Zr4Co4BiSb3 (space group P-43m)
functional: DFT-PBE
remark: doubtful
mean high-frequency relative permittivity: 19.14
n∞ (orientational average): 4.375